First-principles data

crystal & system & functional & new Cu-O bond length in the product [angstrom] \\
\hline
hydroxylated m-HfO$_{2}$($\bar{1}$11) (2.3 terminal OH nm⁻², 2.3 bridging OH nm⁻²) & reaction O-H* + Cu(hfac)2 → O-Cu(hfac)* + Hhfac (first ligand exchange), 1.31 nm² cell & r2SCAN+rVV10 & 1.83 \\